Calculated properties

| crystal | space group | system | theory | highest power factor normalised by the relaxation time at 300 K [×10¹⁰ W/(m K² s)] | highest power factor normalised by the relaxation time at 600 K [×10¹⁰ W/(m K² s)] | highest power factor normalised by the relaxation time at 900 K [×10¹⁰ W/(m K² s)] |
|---|---|---|---|---|---|---|
| AgBSe2 | #122 | free carriers (electrons) | r2SCAN with spin–orbit coupling | 18 | 48 | 75 |